stack of monoclinic HfO2(010) between TiN(001) electrodes with 7.5 more O per nm², interface ID: 2 / HSE06 (remark: one small model of the interface; this method failed its lab check) / metal–dielectric conduction band offset (CBO) relative to E<sub>F</sub>: 2.23 eV
stack of orthorhombic Hf0.5Zr0.5O2 between TiN(111) electrodes, interface ID: 2 / PBEsol (remark: one small model of the interface; the same calculation in HSE06 failed its lab check) / metal–dielectric conduction band offset (CBO) relative to E<sub>F</sub>: 0.43 eV
stack of monoclinic HfO2(001) between TaN(001) electrodes, interface ID: 2 / r2SCAN (remark: one small model of the interface; the same calculation in HSE06 failed its lab check) / metal–dielectric conduction band offset (CBO) relative to E<sub>F</sub>: 0.44 eV